r2SCAN predicts that RuSiP3O11 (R-3c, #167) has a dω_max/dP of 2.5 cm-1/GPa, a mode Grüneisen parameter of the highest-frequency phonon of 0.11, a min. Grüneisen γ (modes ≥ 50 cm-1) of -0.5 and a K of 58 GPa.
r2SCAN gives β-Li2SnO3 a one-dimensional root-mean-square displacement of lithium at 0 K of 9.8 pm, a one-dimensional root-mean-square displacement of lithium at 300 K of 15.2 pm, a one-dimensional root-mean-square displacement of oxygen at 0 K of 5.5 pm, a one-dimensional root-mean-square displacement of oxygen at 300 K of 8.3 pm, a one-dimensional root-mean-square displacement of tin at 0 K of 3.2 pm and a one-dimensional root-mean-square displacement of tin at 300 K of 6.8 pm.
HSE06 with spin–orbit coupling gives Zr3AlC2 MAX phase an intrinsic carrier concentration at 300 K of 6.5e+21 cm^-3, an intrinsic carrier concentration at 600 K of 6.5e+21 cm^-3 and an intrinsic carrier concentration at 900 K of 6.6e+21 cm^-3.
r2SCAN+rVV10 and r2SCAN predicts that Sr3Mg2Cu2Sb4 (P-3m1, #164) has a Fröhlich α (electrons) of 0.597, a binding energy of the electron polaron of 13 meV, a m*_pol (electron) of 0.42 m₀, a hole–LO-phonon Fröhlich coupling α_h of 0.408, an E_bind of the hole polaron of 8.7 meV and a hole polaron effective mass of 0.24 m₀.